Calculated properties

compound, symmetry, case, measured, theory, remark, result
chalcopyrite ZnSiP2, I-42d, -, -, r2SCAN+rVV10, -, magnetic moment 0.00 μB per atom
o'-P2O5, No. 62, -, "density 2720 kg/m³ (layer form); P2O5 (hexagonal, R3c): cohesive energy 4.9512 eV per atom (0 K)", r2SCAN, -, density 2.87 g/cm³; cohesive energy 5.11 eV/atom
Pd3Tl intermetallic, No. 221, H at an interstitial site (H_i), -, PBE, -, binding energy of one added H atom 0.56 eV; volume that one added H atom takes up 2.1 Å³; change of the cell's net moment with one H atom added 0.00 μB
Li3OI, Pm-3m, -, -, HSE06, -, calculated band gap 5.35 eV
Ga-doped Ge with a doping level of 10^20.4 cm⁻³ and a growth temperature of 900 °C, -, -, -, our DFT code (r2SCAN), -, log10 of the holes per cm³ 20.40; log10 of the solubility per cm³ 20.94
YAg2 intermetallic, No. 139, -, -, r2SCAN, -, density 7.94 g/cm³; energy above competing phases -39 meV/atom; cohesive energy 3.61 eV/atom; states at Fermi level 0.38 per eV per atom
LiInW2O8 (lithium indium tungsten oxide), No. 15, -, "density 7.42 g/cm³ (X-ray density, X-ray diffraction)", r2SCAN, -, density 7.41 g/cm³; energy above competing phases -37 meV/atom; cohesive energy 5.84 eV/atom
AgZnBr3, C222, -, -, r2SCAN+rVV10, -, formation energy -0.75 eV per atom
"Pt3In/Re/Ru(0001) (ε = +2%, T = 50 °C)", -, -, -, our DFT code (PBE), -, d-band centre -2.89 eV; lowest exchange energy with the second layer 1.82 eV; CO adsorption energy -0.906 eV; M-CO stretch of atop CO 438 cm⁻¹; C-O stretch of atop CO 2042 cm⁻¹
WO3, P63cm, (10-10) surface, WO3 (P21/c): electron affinity 6.4 eV, r2SCAN+rVV10, -, semilocal ionisation energy 8.62 eV; semilocal electron affinity 6.30 eV
dimer-reconstructed H3CO–Si(O)–O–Si–SH surface (strain: +1%), -, -, -, "VASP (PBE, initial state)", -, O 1s shift -0.33 eV; Si 2p shift of the left atom 0.76 eV; Si 2p shift of the right atom 0.81 eV
10^20.7 cm⁻³ Nb-doped WS2 from growth at 400 °C and anion share 0, -, -, -, our DFT code (r2SCAN), "in holes, at the solubility limit", log10 of the doping limit per cm³ 18.85
Rh2GeSi, No. 11, (011) facet, -, "PET-MAD, on a structure that it relaxed and DFT didn't", -, "adsorption energy of COOH by a learned potential, which relaxed the structure -1.48 eV; adsorption energy of HCOO by a learned potential, which relaxed the structure -2.10 eV; adsorption energy of COOH less that of HCOO by a learned potential, which relaxed the structure 0.62 eV"
Cu3PS4, No. 31, H at an interstitial site (H_i), -, the study of a defect in HSE06 (on r2SCAN's structures), -, "defect's donor level by HSE06, below the conduction-band bottom 1.41 eV; defect's acceptor level by HSE06, above the valence-band top 0.83 eV; defect's deepest level by HSE06, from the nearer band edge 0.83 eV"
Cs2PdBr4, I4/mmm, -, -, the RPA on formation and cohesion (on PBEsol's orbitals), -, formation energy by the RPA -1.40 eV per atom; cohesive energy by the RPA 2.67 eV per atom
"GaSb, doped with 10^16.8 cm⁻³ Be, grown at 550 °C with anion share 0.65 and 10^−0.5 bar of hydrogen, annealed at 550 °C", -, -, -, VASP (PBEsol with hybrid band edges), "in holes, at the solubility limit", log10 of the doping limit per cm³ 19.73
MgAl2S4, Fd-3m, -, -, "PET-OMat, on slabs that it relaxed and DFT didn't", -, "flatness of the equilibrium shape, from slabs that a learned potential alone relaxed 1; elongation of the equilibrium shape, from slabs that a learned potential alone relaxed 1"
Pt2In2Pb intermetallic, No. 194, -, -, r2SCAN, -, magnetic moment 0.00 μB per atom
NaAlGe2O6, No. 4, -, -, r2SCAN, -, magnetic moment 0.00 μB per atom
"In2PSb on InAs at −0.65% strain, cation first", -, -, -, PBEsol, -, size of the barrier's strain 2.44 %
beta-MgMoO4, C2/m, -, -, G₀W₀@r2SCAN (with r2SCAN's spin-orbit coupling added), -, calculated excess of the least direct gap over the band gap by G0W0 with spin-orbit coupling 0.04 eV
Na4Th3Te8 (sodium thorium telluride), No. 166, -, -, HSE06, -, calculated band gap 1.45 eV
Hf2Pb2B, P-3m1, -, -, r2SCAN, -, density 11.31 g/cm³; cohesive energy 5.16 eV/atom; states at Fermi level 0.712 per eV per atom
NaLuO2 (sodium lutetium oxide), No. 166, -, -, r2SCAN, -, shear modulus 66 GPa; Young's modulus 162 GPa